Simulation summary

compound  system  theory  remark  ΔE_seg (bulk Ir substitutional reference, negative = exothermic segregation) [eV]
zinc impurity at the CSL Σ5 (310)[001] symmetric tilt boundary in fcc iridium  substituting for Ir 2.3 Å from the boundary plane, one solute atom per 0.94 nm²  r2SCAN  this method missed its lab check  0.01